formula, system, functional, bond length d_Sn–Cl in the product for the bond formed in the reaction [angstrom], bond length d_Si–Cl in the product for the bond formed in the reaction [angstrom]
"Cl-Si(100) surface (2×1, 1 Cl on each dimer atom)", "etch step (*Si)2(*SiCl)SnCl + Cl2(g) → (*Si)(*SiCl)SnCl2 + *SiCl (Cl2 breaking the Sn-Si back bond; Sn in place of the reacting Si atom), 1.18 nm² cell", r2SCAN+rVV10, 2.35, 2.11